| Formula | Case | Theory | Remark | Ga 1s binding energy shift in the initial-state approximation, relative to the Ga mean in the pristine film [eV] | Initial-state Ga 1s core-level binding energy shift relative to the same atom in the defect-free structure [eV] |
|---|---|---|---|---|---|
| a-InGaZnO$_{4}$ (low density, 5.53 g/cc) | Ga atom (bonded to 4 O; 3.59 Å from the defect) at an O vacancy (charge 0; the missing O was bonded to 1 In, 1 Ga and 2 Zn; nearest metals Ga at 1.6 Å, Zn at 1.8 Å, In at 2.2 Å, Zn at 2.6 Å and Ga at 3.5 Å) | r²SCAN | not checked against measurements; a learned potential made the glass; with the core hole its sign may differ | -0.07 | -0.04 |